Calculated properties

At the CCSD(T)//ωB97X-D3(BJ) level, the homogeneous gas reaction WF6 + SiHCl → W(SiHClF)F5 (bond insertion) (remark: the same calculation in ωB97M-V missed its lab check on transition metals' reaction enthalpies) shows a 298 K reaction enthalpy of -164.4 kJ mol⁻¹. At the ωB97M-V//r2SCAN+rVV10 level, the etch reaction CdF2(s) + Hacac(g) → CdF(acac)(g) + HF(g) of CdF2 (bulk) in Fm-3m (remark: only r2SCAN+rVV10 has a lab check's verdict) shows an overall reaction energy per atom removed of 2.76 eV.